DFT results

Crystal; Space group; Case; Theory; Remark; Result
Mg(NH3)2Cl2; C2/m; Pr on Mg's site; hybrid DFT (HSE06); "The perfect crystal gains by a distortion that a defect or a carrier set off in another calculation, so it is probably unstable at 0 K, and these numbers are for the undistorted form; 4f levels left out"; "ε(+/0) − Ev 5.08 eV; Ec − ε(+/0) 1.29 eV"
SrMg2As2; P-3m1; strontium self-interstitial; r²SCAN+rVV10 with HSE06 band edges; further charges may be stable; "ε(2+/+) − Ev 1.83 eV; Ec − ε(2+/+) 0.12 eV; ε(+/0) − Ev 1.92 eV; Ec − ε(+/0) 0.03 eV"
Ca2GeSiN4; I-4; calcium monovacancy, 2c (0, 0.5, 0.25); r²SCAN with HSE06 band edges; -; "ε(-/2-) − Ev 1.05 eV; Ec − ε(-/2-) 3.96 eV"
VRhZn; P4/nmm; (101) surface, ending in VZn over 2 Rh; DFT (r2SCAN); -; surface energy 2.29 J/m^2